Computed values

Calculations on a pair made of F on the O site and Y on the Hf site in ferroelectric orthorhombic hafnium(IV) oxide (charge +1, spin 1/2, on the O site with 3 Hf at a mean 2.10 Å, about C1 symmetry, nucleus: Y with 6 O at 2.19 to 2.36 Å and 1 F at 2.20 Å, part of the defect, 2.36 Å from the atom with the most spin) with DD-PBE0 on HSE06 geometries (remark: the electron may be partly the host's own) yield a net spin on the atom (in its Voronoi cell) of -0.002 electrons.